First-principles data

With GGA-PBEsol, we obtain for the band of the bend of OH bonded to Si (mixed with the Si-O stretch of OH bonded to Si; motion of the slab's own bonds; one mode per cell) at the reacting site after the step O-HfBr3* + H → O-HfBr2* + HBr (earlier: HfBr4 binds at O-H and loses Br as HBr) on hydroxylated (101) face of α-cristobalite SiO2 with 4.9 OH nm⁻² present as single silanols (1.6 nm² cell) (remark: not checked against measurements; the product may have lower forms) an infrared intensity per cell for polarization perpendicular to the surface of 53 km/mol.
Calculations on the band of the twist of NH2 bonded to Hf and Si (mixed with the wag of NH2 bonded to Hf and Si; the higher in wavenumber of 2 such; one mode per cell) at the reacting site after the step N-HfCl2(NH2)* + NH3 → N-HfCl(NH2)2* + HCl (earlier: HfCl4 binds at N-H and loses Cl as HCl, then NH3 replaces the grafted group's Cl with NH2, releasing HCl) on β-Si3N4(0001) surface terminated with 6.0 NH2 and 6.0 NH per nm² (1.5 nm² cell) with GGA-PBEsol (remark: not checked against measurements; the product may have lower forms; rough, from few k-points) yield a per-cell infrared absorption intensity summed over x and y in the surface plane of 98 km/mol.
With rev-vdW-DF2, we obtain for the band of the bend of GeH bonded to three Si (4 modes per cell) at the reacting site before the step H* + H* → H2(g) (at two neighbouring top atoms (Ge-H and Ge-H)) on H-terminated Si(111) (1.2 nm² cell) (remark: not checked against measurements) an infrared intensity per cell for polarization perpendicular to the surface of 0.0 km/mol.
Calculations on the band of the bend of CH bonded to two C and Ru (mixed with the C-C stretch of CH bonded to two C and Ru; the highest in wavenumber of 6 such; 2 modes per cell) at the reacting site before the step C5H5* → C5H4* + H* (earlier: Cp is adsorbed alone) on bare Ru(0001) (1.0 nm² cell) with rev-vdW-DF2 (remark: not checked against measurements) yield an infrared intensity per cell for polarization perpendicular to the surface of 0.0 km/mol.